Calculated properties

[rev-vdW-DF2//r²SCAN+rVV10] amorphous SiO2 with 4.1 OH per nm², reaction [C2H3O2]* + Zr(NMe2)4 → NMe2* + [C2H3O2]Zr(NMe2)3 (Zr(NMe2)4 = tetrakis(dimethylamido)zirconium) at a full inhibitor layer of acetic acid (bound by AcOH + OH* → C2H3O2* + H2O; 3.4 per nm²), 1.45 nm² cell (remark: not checked against measurements; from a constrained structure, not a true saddle; one patch of a glass that a learned potential made; the slab has a lower form): energy of the transition state with respect to the separated reactants = -0.54 eV, activation barrier relative to the adsorbed state = 0.32 eV